Computed values

r2SCAN meta-GGA predicts that an O atom (bonded to 2 In and 2 Zn; 2.99 Å from the defect) at an O vacancy (charge +2; the missing O was bonded to 1 In and 3 Zn; nearest metals Zn at 2.2 Å, Zn at 2.4 Å, Zn at 2.4 Å, In at 2.6 Å and Zn at 3.1 Å) in amorphous indium-zinc oxide (1:3 In:Zn) (remark: such values missed their lab check; a learned potential made the glass) has a ¹⁷O C_Q of -2.85 MHz and an EFG asymmetry parameter η of 0.25.